RhPtAs (space group F-43m) | r2SCAN meta-GGA | mean atoms-in-molecules (AIM) charge on Rh 0.00 e | mean atoms-in-molecules (AIM) charge on Pt -0.36 e | mean atoms-in-molecules (AIM) charge on As 0.36 e
monoclinic VNi4Pt (space group P21/m) | r2SCAN meta-GGA | ρλ figure of merit along the worst transport axis 18.6 ×10⁻¹⁶ Ω m² | spin polarization of the current 7 %
Ba3Pb5 (space group Cmcm) | r2SCAN meta-GGA | average Bader volume per Ba atom 31.2 Å³ | average Bader volume per Pb atom 41.0 Å³
tetragonal CaScAg2 (space group P4/mmm) | r2SCAN meta-GGA | calculated band gap Eg 0.00 eV
monoclinic RbPb2PuBr8 (space group P2/m) | r2SCAN+rVV10 shifted to the HSE06 gap | n(589 nm) at 25° from c 1.84 | n (λ = 589 nm, E at 26° to a) 1.89 | refractive index along the b axis at 589 nm 1.89
tetragonal Ba2PtO4 (space group I41/acd) | r2SCAN meta-GGA | formation energy per atom -2.04 eV/atom
CaLa2Cu2O6 (space group I4/mmm) | r2SCAN shifted to the HSE06 gap | direct absorption edge (α = 1 μm⁻¹) 3.46 eV | calculated absorption threshold measured from the band-gap energy 0.53 eV | direct absorption edge (α = 10 μm⁻¹) 3.47 eV | 589 nm absorption coefficient due to k-conserving transitions 0.00 per μm | ideal solar cell efficiency η (thickness L = 0.5 μm, direct absorption) 1.2 %
monoclinic Sr3Cu3(PO4)4 (space group P21/c) | r2SCAN+U | energy above the ground-state hull 0.0 meV atom⁻¹ | density 4.03 g/cc
MgCuAgAu (space group P4/nmm) | r2SCAN meta-GGA | DOS at the Fermi level (SOC included) 0.28 per eV per atom
monoclinic Ba2Mn(OH)6 (space group P21/c) | r2SCAN+U | average Bader volume per Ba atom 23.3 Å³ | average Bader volume per Mn atom 10.3 Å³ | average Bader volume per O atom 15.7 Å³ | average Bader volume per H atom 2.3 Å³
Hf2ZrPd (space group P4/mmm) | r2SCAN meta-GGA | Hf 5d PDOS per atom integrated over occupied states 2.9 | band center ε_5d − EF of occupied Hf states -1.86 eV | Zr 4d PDOS per atom integrated over occupied states 3.2 | band center ε_4d − EF of occupied Zr states -1.38 eV | Pd 4d PDOS per atom integrated over occupied states 9.2 | band center ε_4d − EF of occupied Pd states -4.00 eV
Na5Pu3O12 (space group P-62m) | r2SCAN+U | plutonium site moment 1.65 μB